According to r2SCAN ΔSCF on r2SCAN+rVV10 geometries, a Br atom (in Br3Ti; bonded to Ti, and to Si of the surface; one of 2 alike) of reacted TiBr4 (split into Br3Ti (on Co and Si) and Br (on Co and Si)) on bare CoSi2(111), ending in a Si-Co-Si trilayer (coverage 0.91 per nm²) (remark: its lab check passed, but had no case like this; other products may be lower) has an EB(Br 3d5/2) (EF = 0, calibrated to one experimental line) of 68.80 eV.

At the HSE06 ΔSCF on r2SCAN+rVV10 geometries level, a Br atom (in a molecule with no bond to the surface; bonded to 3 F) of intact adsorbed BrF3 on (101)-oriented α-cristobalite SiO2 with a single-silanol surface concentration of 4.9 × 10¹⁴ cm⁻² (surface coverage 0.61 nm⁻²) (remark: its lab check passed, but had no case like this; less sure, as electrons probably drifted into a level that the hole pulls down) shows a Br 3d5/2 binding energy (referenced to the vacuum level of the adsorbate-free surface, calibrated to one measured line) of 81.03 eV.